{"formula": "BeGa2O4", "sg": "Pnma", "xc": "r²SCAN+rVV10", "cell volume per atom [Å3/atom]": 9.0}